With r²SCAN+U, we obtain for Cu3ZnV4O14 [P1] a bulk modulus of 72 GPa.
Calculations on Ca2MgZn2 [Immm] with r2SCAN meta-GGA yield a bulk modulus of 37 GPa.
With r2SCAN meta-GGA, we obtain for SmCuS2 [P21/c] a bulk modulus of 84 GPa.
With DFT (PBEsol), we obtain for Sc2WC2 [C2/c] a bulk modulus of 160 GPa.
With r2SCAN meta-GGA, we obtain for ZrTiN [Pmmn] a bulk modulus of 162 GPa.
With r²SCAN+rVV10, we obtain for HfNb3Ga2C2 [P3m1] a bulk modulus of 184 GPa.
With r2SCAN meta-GGA, we obtain for La3Pt2Cu [Pnma] a bulk modulus of 65 GPa.
Calculations on Ba6ZrS8 [Fm-3m] with r²SCAN+rVV10 yield a bulk modulus of 45 GPa.